Computed values

[RPBE on rescaled PBEsol geometries] hexagonal Co [P6_3/mmc], step along [0001] on the (10-10) surface, one-layer step derived from non-reconstructed vicinal (2-1-10), 3.7 Å terraces capped by a narrowly spaced plane pair, second most energetically favorable edge termination at the PBEsol level, its lowest-coordination site being Co with 5 nearest neighbors (remark: the same calculation in r2SCAN+rVV10 missed its lab check): step formation energy E_step per unit cell along the step = 909 meV, step energy per unit length = 223.4 meV/Å